First-principles data

tetragonal Al5Sc4Mg (No. 123), biaxially strained by +3% in the (001) plane
functional: r²SCAN
electronic density of states near the Fermi level (within about 0.2 eV): 0.574 states/eV per atom
elastic strain energy: 5.977 meV atom⁻¹
average in-plane stress (σ_xx + σ_yy)/2 (tensile > 0): 0.879 GPa

tetragonal RhW5 (No. 123), lattice fixed to that of Cr5Rh
functional: r²SCAN
electronic density of states near the Fermi level (within about 0.2 eV): 0.710 states/eV per atom
G_VRH: 178.0 GPa
E_VRH: 484.8 GPa
C11: 772.7 GPa
C12: 515.6 GPa
C13: 498.4 GPa

tetragonal Cu2NiTaTi (No. 129), biaxially strained by -3.6% in the (110) plane
functional: r2SCAN+rVV10
electronic density of states near the Fermi level (within about 0.2 eV): 0.509 states/eV per atom

orthorhombic Nb2TaN3 (No. 71), under 6 GPa
functional: WC
electronic density of states near the Fermi level (within about 0.2 eV): 0.451 states/eV per atom

tetragonal WGe (No. 129)
functional: r2SCAN-L
electronic density of states near the Fermi level (within about 0.2 eV): 0.204 states/eV per atom
average electron speed at the Fermi level: 4.298 10⁵ m/s

orthorhombic In3Ti5 (No. 65)
functional: r2SCAN-L
electronic density of states near the Fermi level (within about 0.2 eV): 1.175 states/eV per atom

tetragonal Ga2NiCoCa (No. 131)
functional: HSE12
electronic density of states near the Fermi level (within about 0.2 eV): 0.359 states/eV per atom

monoclinic SrO4 (No. 15)
functional: LAK
remark: doubtful: the average over energy may be far from the value at the Fermi level itself, and can even change the other way
electronic density of states near the Fermi level (within about 0.2 eV): 1.007 states/eV per atom